Simulation summary

| crystal | symmetry | experimental value | functional | Δn | refraction index |
|---|---|---|---|---|---|
| 3C-SiC | F-43m | refractive index = 2.6 (zincblende); SiC (α (4H or 6H)): size of the birefringence = 0.043 (single crystal, at 589 nm) | r2SCANh, of the electrons alone, at long wavelengths | 0.000 | 2.518 |